Calculated properties

Formula; Space group; Functional; Remark; Average altermagnetic splitting ⟨ΔE⟩ from HSE06 [eV]
chromic fluoride; #167; HSE06 hybrid DFT; -; 0.016
tin vanadium oxide SnV2O7; #205; a test of r2SCAN's magnetic order (no splitting calculated); not an altermagnet; 0.000
barium chromium oxide Ba3CrO6; #36; a test of r2SCAN+U's magnetic order (no splitting calculated); not an altermagnet; 0.000
barium divanadate; #2; a test of r2SCAN+U's magnetic order (no splitting calculated); not an altermagnet; 0.000
SnV6O12; P-1; a test of r2SCAN+U's magnetic order (no splitting calculated); not an altermagnet; 0.000
Bi2Cu5B4O14; #2; a test of r2SCAN+U's magnetic order (no splitting calculated); not an altermagnet; 0.000
SrLaZnRuO6; #7; a test of r2SCAN's magnetic order (no splitting calculated); not an altermagnet; 0.000
FeAsO3; #62; HSE06 hybrid DFT; -; 0.0294
Ruddlesden–Popper Sr3V2O7; I4/mmm; a test of r2SCAN+U's magnetic order (no splitting calculated); not an altermagnet; 0.000
NiTiTeO6; P42nm; a test of r2SCAN+U's magnetic order (no splitting calculated); not an altermagnet; 0.000
bismuth nickel oxide Bi2NiO6; #136; a test of r2SCAN+U's magnetic order (no splitting calculated); not an altermagnet; 0.000
Ba4Nd4Cu4MnTi3O22; P4mm; a test of r2SCAN+U's magnetic order (no splitting calculated); not an altermagnet; 0.000
Bi2VO5; C2/c; a test of r2SCAN+U's magnetic order (no splitting calculated); not an altermagnet; 0.000
yttrium vanadium oxide Y3VO6; #148; a test of r2SCAN+U's magnetic order (no splitting calculated); not an altermagnet; 0.000
nickel thorium oxide NiThO3; #62; a study of an altermagnet's splitting in HSE06 (with r2SCAN+U's k-mesh correction); from a coarse k-mesh; 0.021
copper manganese oxide CuMnO2; #12; a test of r2SCAN+U's magnetic order (no splitting calculated); not an altermagnet; 0.000
copper iron oxide Cu5FeO8; #2; a test of r2SCAN+U's magnetic order (no splitting calculated); not an altermagnet; 0.000
strontium vanadium oxide SrV2O5; #59; HSE06 hybrid DFT; -; 0.002
triclinic copper(II) metavanadate; -; a test of r2SCAN+rVV10's magnetic order (no splitting calculated); not an altermagnet; 0.000
K2Cu(CO3)2; Fdd2; a test of r2SCAN+rVV10's magnetic order (no splitting calculated); not an altermagnet; 0.000
Mn2O(BO3); #14; a test of r2SCAN+U's magnetic order (no splitting calculated); not an altermagnet; 0.000
magnesium chromium fluoride MgCrF6; #148; a test of r2SCAN+U's magnetic order (no splitting calculated); not an altermagnet; 0.000
Ca2FePdO6; P21/c; a test of r2SCAN's magnetic order (no splitting calculated); not an altermagnet; 0.000
calcium molybdenum oxide Ca3Mo2O7; #36; HSE06 hybrid DFT; -; 0.016
Ni4O(PO4)2; #14; a test of r2SCAN+U's magnetic order (no splitting calculated); not an altermagnet; 0.000
Ni2O(SO4); #12; a test of r2SCAN+U's magnetic order (no splitting calculated); not an altermagnet; 0.000
CuC2N2H10Cl4; #14; a test of r2SCAN+rVV10's magnetic order (no splitting calculated); not an altermagnet; 0.000
CuC6N2H16Br4; P-1; a test of r2SCAN+rVV10's magnetic order (no splitting calculated); not an altermagnet; 0.000
calcium chromium oxide Ca2CrO4; #33; a test of r2SCAN+U's magnetic order (no splitting calculated); not an altermagnet; 0.000
double perovskite strontium nickel tungstate; #87; a test of r2SCAN's magnetic order (no splitting calculated); not an altermagnet; 0.000